Simulation summary

1. InMo₆Se₄S₄(0 0 1) slab (space group P1): r2SCAN meta-GGA E_ads(H) from r2SCAN 0.08 eV, E_ads(Cl) from r2SCAN -0.87 eV, difference in adsorption energies (H minus Cl) at the r²SCAN level 0.95 eV